DFT results

Crystal; System; Functional; Remark; Result
interstitial H near the interface of Si3N4 on the polar faces of GaN; 2.5 Å into the GaN from interface 2, the N face, (000-1), of GaN against Si3N4, bonded to 1 N at charge +1, bonded to 2 Ga at charge -1; TASK; "one site in one model; the H stays a proton, with its electrons on the stack's own atoms; the same calculation in HSE06 missed its lab check"; spacing of the (q/q−1) and (q+1/q) charge transition levels, U_eff = ε(q/q−1) − ε(q+1/q), at q = 0 -1.03 eV
an N vacancy near the interface of pseudomorphic Al0.5Ga0.5N on GaN(0001); 1.5 Å into the Al0.5Ga0.5N from interface 2, the N face, (000-1), of GaN against Al0.5Ga0.5N, at a site bonded to 2 Al + 2 Ga; r²SCAN; "one site in one model; the same calculation in HSE06 missed its lab check"; "spacing of the (q/q−1) and (q+1/q) charge transition levels, U_eff = ε(q/q−1) − ε(q+1/q), at q = +2 -0.02 eV; spacing of the (q/q−1) and (q+1/q) charge transition levels, U_eff = ε(q/q−1) − ε(q+1/q), at q = +1 2.67 eV; spacing of the (q/q−1) and (q+1/q) charge transition levels, U_eff = ε(q/q−1) − ε(q+1/q), at q = 0 0.36 eV"
O_i point defect near the interface of a-ZrO2 on a-Al2O3; 1.2 Å deep in amorphous Al2O3 measured from interface 2, 0 state with 1 Al, 1 O and 1 Zr neighbours, -2 state with 2 Al and 1 Zr neighbours; TASK; "one site in one model; the defect moves or rebonds away from this site; not converged with the cell's size; its depth differs with its charge; the same calculation in HSE06 missed its lab check"; spacing of the (q/q−1) and (q+1/q) charge transition levels, U_eff = ε(q/q−1) − ε(q+1/q), at q = -1 -0.78 eV
interstitial O near the interface of amorphous HfO2 on amorphous InGaZnO4; 5.9 Å into the amorphous InGaZnO4 from interface 2, bonded to 1 In + 1 O + 1 Zn at charge 0, bonded to 1 Ga + 1 In + 1 Zn at charge -2; TASK; "one site in one model; its depth differs with its charge; the same calculation in HSE06 missed its lab check"; spacing of the (q/q−1) and (q+1/q) charge transition levels, U_eff = ε(q/q−1) − ε(q+1/q), at q = -1 -0.55 eV
O-vacancy defect near the interface of an amorphous La2O3 film on amorphous HfO2; site in the amorphous La2O3 film, 4.5 Å off interface 2, CN = 4 (La); r²SCAN; "one site in one model; a lower electronic state wasn't relaxed; not converged with the cell's size; a lower structure may be missing; the same calculation in HSE06 missed its lab check"; spacing of the (q/q−1) and (q+1/q) charge transition levels, U_eff = ε(q/q−1) − ε(q+1/q), at q = +1 0.91 eV
N_O defect in a-Ga-Zn-O (Ga/Zn = 1/2); O site originally coordinated by two Ga at 1.86 and 1.88 Å and one Zn at 1.96 Å; HISS; "a learned potential made the glass; not checked against measurements, and a related check on crystals missed; a single hole may be bound too weakly; one site in one model"; effective electron correlation energy (U) 0.72 eV
Ga vacancy near the interface of a SiO2 layer on a GaN(1-100) substrate; d = 6.2 Å from interface 2 into GaN, NN: 4 N; HISS; "one site in one model; the defect moves or rebonds away from this site; a broken-symmetry spin state; the same calculation in HSE06 missed its lab check"; "spacing of the (q/q−1) and (q+1/q) charge transition levels, U_eff = ε(q/q−1) − ε(q+1/q), at q = +2 -0.38 eV; spacing of the (q/q−1) and (q+1/q) charge transition levels, U_eff = ε(q/q−1) − ε(q+1/q), at q = +1 0.74 eV"
O_i point defect near the interface of a-Al2O3 on a-In3GaZn2O8; 2.6 Å into amorphous In3GaZn2O8 from interface 2, bonded to 1 O + 1 Zn at charge +1 and to 1 Ga + 1 In + 1 Zn at charge -2; HSE06; "one site in one model; not converged with the cell's size; its depth differs with its charge; this method missed its lab check"; spacing of the (q/q−1) and (q+1/q) charge transition levels, U_eff = ε(q/q−1) − ε(q+1/q), at q = 0 0.54 eV
self-trapped holes (a peroxide at charge +2) in amorphous In-Ga-Zn oxide (In:Ga:Zn = 2:1:2); localized within a few Å of a VBM O site, initially bonded to Zn (1.91 Å), Zn (1.95 Å), In (2.04 Å) and Zn (2.22 Å); DD-PBE0; "a learned potential made the glass; not checked against measurements, and a related check on crystals missed; a single hole may be bound too weakly; one site in one model"; effective electron correlation energy (U) -0.66 eV
interstitial H near the orthorhombic HfO2(100)/amorphous SiO2 interface; site 6.1 Å deep in the orthorhombic HfO2 from interface 2, bound to 1 O (charge +1) or to 2 Hf (charge -1); HSE06; "one site in one model; the H stays a proton, with its electrons on the stack's own atoms; its depth differs with its charge; this method missed its lab check"; spacing of the (q/q−1) and (q+1/q) charge transition levels, U_eff = ε(q/q−1) − ε(q+1/q), at q = 0 -3.20 eV
an O vacancy near the interface of SiO2 on Si0.75Ge0.25(001) strained to Si; 0.4 Å into the amorphous SiO2 from interface 1, at a site bonded to 2 Si; HSE06; "one site in one model; this method missed its lab check"; spacing of the (q/q−1) and (q+1/q) charge transition levels, U_eff = ε(q/q−1) − ε(q+1/q), at q = +1 -2.74 eV
Al-site Zn near the a-Al2O3/a-InGa3Zn2O8 interface; site in the amorphous Al2O3 film, 0.2 Å off interface 2, CN = 4 (O); TASK; "one site in one model; involves a charge at which the stack's own anions bond to each other; the same calculation in HSE06 missed its lab check"; spacing of the (q/q−1) and (q+1/q) charge transition levels, U_eff = ε(q/q−1) − ε(q+1/q), at q = 0 0.40 eV
interstitial H near the interfaces of the Si(001)/SiO2/ZrO2 stack; interface 2 (first one between SiO2 and ZrO2), 2.1 Å into a-SiO2, bonded to 1 O (charge +1) or 1 Zr (charge -1); HISS; "one site in one model; the same calculation in HSE06 missed its lab check"; spacing of the (q/q−1) and (q+1/q) charge transition levels, U_eff = ε(q/q−1) − ε(q+1/q), at q = 0 -4.27 eV
C_i near SiO2/4H-SiC on the polar (0001) and (0001̄) faces (model 3); 5.0 Å into amorphous SiO2 from interface 2 (C face, (000-1), of 4H-SiC), bonded to 1 O + 1 Si at charge +2 and to 1 O + 2 Si at charge -2; r²SCAN; "one site in one model; includes a wider rearrangement of the stack; not converged with the cell's size; the same calculation in HSE06 missed its lab check"; spacing of the (q/q−1) and (q+1/q) charge transition levels, U_eff = ε(q/q−1) − ε(q+1/q), at q = +1 -0.27 eV
O_i point defect near the interface of a-HfO2 on a-InGaZn4O7; in a-HfO2, 1.6 Å from interface 2, bonded to 1 O when q = +2 and to 1 Hf + 1 In + 2 Zn when q = -2; HISS; "one site in one model; the defect moves or rebonds away from this site; its depth differs with its charge; the same calculation in HSE06 missed its lab check"; "spacing of the (q/q−1) and (q+1/q) charge transition levels, U_eff = ε(q/q−1) − ε(q+1/q), at q = 0 -0.01 eV; spacing of the (q/q−1) and (q+1/q) charge transition levels, U_eff = ε(q/q−1) − ε(q+1/q), at q = -1 0.07 eV"
Si-site Zn near the a-SiO2/a-InGaZnO4 interface; site in the amorphous SiO2 film, 1.1 Å off interface 1, CN = 4 (O); HSE06; "one site in one model; includes a wider rearrangement of the stack; involves a charge at which the stack's own anions bond to each other; not converged with the cell's size; this method missed its lab check"; "spacing of the (q/q−1) and (q+1/q) charge transition levels, U_eff = ε(q/q−1) − ε(q+1/q), at q = +1 0.57 eV; spacing of the (q/q−1) and (q+1/q) charge transition levels, U_eff = ε(q/q−1) − ε(q+1/q), at q = 0 0.72 eV; spacing of the (q/q−1) and (q+1/q) charge transition levels, U_eff = ε(q/q−1) − ε(q+1/q), at q = -1 -0.12 eV"